a single V adatom on bare TiN(100) / rev-vdW-DF2 (remark: the same calculation in r2SCAN+rVV10 missed its lab check on barriers; the program warned about an electronic state) / lowest-barrier direction's hop activation energy 0.348 eV
lone hydrogen adatom on monolayer MoTe₂ / r2SCAN+rVV10 (remark: this method missed its lab check on barriers; the program warned about an electronic state; may depend on the cell and k-mesh) / lowest-barrier direction's hop activation energy 1.051 eV
single Co adatom on the Mo(110) surface alloy with 25 at.% Ga in the outermost layer / RPBE (remark: not checked against measurements; the added element's arrangement is assumed) / lowest-barrier direction's hop activation energy 0.713 eV / activation energy for adatom exchange with a surface atom 0.743 eV
Ag adatom on Fe(100) / r2SCAN+rVV10 (remark: this method missed its lab check on barriers) / lowest-barrier direction's hop activation energy 0.471 eV / activation energy for adatom exchange with a surface atom 1.046 eV
single Co adatom on the Cu(100) surface alloy with 25 at.% Ta in the outermost layer / RPBE (remark: not checked against measurements; a lower route may have been missed; a lower site may have been missed; the adatom is metastable, as it's lower once it enters or rearranges the surface; it may sink or react before it hops; the adatom is partly embedded, or the surface buckles under it; the added element's arrangement is assumed) / lowest-barrier direction's hop activation energy 0.525 eV / activation energy for adatom exchange with a surface atom 0.620 eV
single In adatom on fully H-passivated 4H-SiC(0001), one H on every outermost Si atom / DFT (PBEsol) (remark: the same calculation in r2SCAN+rVV10 missed its lab check on barriers) / lowest-barrier direction's hop activation energy 0.021 eV
isolated Mo adatom on Ti(0001) under 3% biaxial tensile strain / r2SCAN+rVV10 (remark: not checked against measurements; the search for paths was incomplete; functionals disagree on its spin) / lowest-barrier direction's hop activation energy 0.102 eV / activation energy for adatom exchange with a surface atom 0.475 eV
Ta₁/h-BN monolayer (single adatom) / DFT (PBEsol) (remark: the same calculation in r2SCAN+rVV10 missed its lab check on barriers; functionals disagree on its spin) / lowest-barrier direction's hop activation energy 0.293 eV
Sn single adatom on wurtzite-structure ZnO (101̄0), no adsorbates / rev-vdW-DF2 (remark: the same calculation in r2SCAN+rVV10 missed its lab check on barriers; the adatom is metastable, as it's lower once it enters or rearranges the surface; assumes that the spin changes freely along the path) / lowest-barrier direction's hop activation energy 0.207 eV / second-lowest directional hopping barrier for surface diffusion 1.500 eV
single Co adatom on the Al(111) surface alloy with 25 at.% In in the outermost layer / RPBE (remark: not checked against measurements; the adatom is metastable, as it's lower once it enters or rearranges the surface; functionals disagree on its spin; the added element's arrangement is assumed) / lowest-barrier direction's hop activation energy 0.795 eV / activation energy for adatom exchange with a surface atom 0.515 eV
single rhenium adatom on the fluorine-terminated (111) surface of silicon (one fluorine atom per top-layer atom) / rev-vdW-DF2 (remark: the same calculation in r2SCAN+rVV10 missed its lab check on barriers; the adatom is metastable, as it's lower once it enters or rearranges the surface; it may sink or react before it hops; an idealized termination) / lowest-barrier direction's hop activation energy 2.100 eV
one Cu adatom on the Au(111) surface biaxially compressed by 1.5% / RPBE (remark: not checked against measurements) / lowest-barrier direction's hop activation energy 0.093 eV
Mg adatom on Re(0001) / r2SCAN+rVV10 (remark: this method missed its lab check on barriers) / lowest-barrier direction's hop activation energy 0.111 eV
isolated W adatom on Rh(111) under 3% biaxial tensile strain / r2SCAN+rVV10 (remark: not checked against measurements; the slab's magnetism may be an artefact) / lowest-barrier direction's hop activation energy 0.478 eV
Al adatom on Pt(100) / r2SCAN+rVV10 (remark: this method missed its lab check on barriers) / lowest-barrier direction's hop activation energy 1.394 eV / activation energy for adatom exchange with a surface atom 0.562 eV
isolated Co adatom on Co(0001) with 0.25 ML of Pt substituted into the surface layer / r2SCAN+rVV10 (remark: not checked against measurements; the added element's arrangement is assumed) / lowest-barrier direction's hop activation energy 0.380 eV
Y/β-Mo₂N(001) (single adatom, clean surface) / r2SCAN+rVV10 (remark: this method missed its lab check on barriers; the slab's magnetism may be an artefact) / lowest-barrier direction's hop activation energy 0.850 eV
Ga/RuAl(110) (single adatom, bare surface) / rev-vdW-DF2 (remark: the same calculation in r2SCAN+rVV10 missed its lab check on barriers) / lowest-barrier direction's hop activation energy 0.510 eV / second-lowest directional hopping barrier for surface diffusion 0.828 eV